DFT results

compound	case	functional	remark	harmonic ΔG$_{ads}$ at 200 °C, 10 Pa [eV]	harmonic ΔG$_{ads}$ at 300 °C, 10 Pa [eV]	harmonic ΔG$_{ads}$ at 400 °C, 10 Pa [eV]
ZrI$_{4}$ on the Al-terminated (110) surface of D0₂₃ ZrAl$_{3}$	-	rev-vdW-DF2	this method missed its lab check on binding energies	-1.35	-1.07	-0.79
Al(N(CH3)2)2(acac) adsorbed on Al-terminated Ni2Al3(10-11)	acac: acetylacetonate	RPBE//rev-vdW-DF2	the same calculation in rev-vdW-DF2 missed its lab check on binding energies	0.53	0.89	1.25
CO$_{2}$ on Al/Cu-terminated θ-CuAl$_{2}$(101)	-	optB88-vdW//rev-vdW-DF2	the same calculation in rev-vdW-DF2 missed its lab check on binding energies	0.36	0.61	0.85